When ZrMn2Ga5 (I4/mmm) is calculated with r2SCAN, the elastic constant C11 is 190 GPa, the elastic constant C12 is 41.2 GPa, the elastic constant C13 is 58.8 GPa, the elastic constant C33 is 181 GPa, the elastic constant C44 is 73.9 GPa and the elastic constant C66 is 67.5 GPa.
When Cr₂Fe₃O₁₂Si₃ (Cc, No. 9) is calculated with r²SCAN+U, the calculated lowest direct bandgap is 3.11 eV.